Zn2TeCl2 [I-4m2] by r²SCAN+rVV10 -> volume 25.3 A^3/atom